Calculated properties

MgIn (P4/mmm), (101) surface, 13.1 Å film by PET-OMat-S (machine-learned potential) -> surface energy γ 0.5 J/m2
hcp Cd (P63/mmc), (0001) surface, 5.6 Å film by MACE-MPA-0 (machine-learned potential) -> surface energy γ 0.2 J/m2 [expt.: Cd (phase not stated): mean surface energy = 0.675 J/m² (563 to 573 K)]